Calculated properties

formula  functional  remark  jump rate per path over the step edge to the lower terrace at 25 °C [s⁻¹]  jump rate per path over the step edge to the lower terrace at 100 °C [s⁻¹]  jump rate per path over the step edge to the lower terrace at 250 °C [s⁻¹]  jump rate per path over the step edge to the lower terrace at 400 °C [s⁻¹]
Rh/Rh(111), single adatom at a B-type step with alternating Rh and Ni edge atoms  transition-state theory on r²SCAN+rVV10 with PBEsol's prefactor  this method missed its lab check on barriers; functionals disagree on its spin; the slab's magnetism may be an artefact; the added element's arrangement is assumed  2.0  500  280000  9.2e+06
a single Mo adatom at a B step (with a triangular microfacet) of Ru(0001)  transition-state theory on r²SCAN+rVV10 with PBEsol's prefactor  this method missed its lab check on barriers; the slab's magnetism may be an artefact  0.0023  2.5  7100  590000
single adatom of Co at a step of type A (square microfacet) on Cu(111)  transition-state theory on r²SCAN+rVV10  this method missed its lab check on barriers  4.9  1100  520000  1.6e+07